{"compound": "BaCd2C3N6", "space_group": "C2/m", "method": "MS0", "mh* (harmonic average over directions) [m_e]": 0.961}
{"compound": "Ge2HfO8Pb", "space_group": "Cmmm", "method": "r2SCAN meta-GGA", "mh* (harmonic average over directions) [m_e]": 1.605, "G_VRH [GPa]": 101.3, "Young's modulus (Voigt–Reuss–Hill average) [GPa]": 262.8, "Poisson's ratio (Hill)": 0.297, "polycrystalline longitudinal sound velocity [km/s]": 6.582}
{"compound": "I2KTl", "space_group": "R3m", "system": "uniaxially strained by +1.5% along [11-20]", "method": "SG4", "low-frequency dielectric constant": 10}
{"compound": "SnO2", "space_group": "Fddd", "method": "r2SCAN meta-GGA", "Γ-point frequency of the computational cell's topmost phonon branch [cm⁻¹]": 756.4}
{"compound": "MgHg3SSe2Te", "space_group": "Cm", "system": "-2.4% biaxial strain in the (100) plane", "method": "SevenNet-l3i5+D3(BJ) (machine-learned potential)", "energy relative to the unstrained structure [meV per atom]": 7.209, "mean in-plane stress σ∥ (positive = tensile) [GPa]": -1.674}
{"compound": "Mg2SiZn", "space_group": "Amm2", "method": "DFT (PBEsol)", "density of electronic states g(E) within roughly 0.2 eV on either side of the Fermi level [states/eV per atom]": 0.285, "mean carrier speed at the Fermi energy [10⁵ m/s]": 8.767, "G_VRH [GPa]": 32.71, "Young's modulus (Voigt–Reuss–Hill average) [GPa]": 82.82, "unscreened plasma energy averaged over polarisation directions [eV]": 5.901, "ρ0λ averaged over transport directions [10⁻¹⁶ Ω m²]": 13.98}
{"compound": "Al2Pd", "space_group": "Fm-3m", "method": "r2SCAN meta-GGA", "atomic volume [Å³ per atom]": 17}
{"compound": "SrMgZnAl", "space_group": "F-43m", "system": "at 1.5 GPa", "method": "LDA+U", "remark": "without LO-TO splitting", "maximum zone-center phonon frequency (no LO-TO splitting) [cm⁻¹]": 238}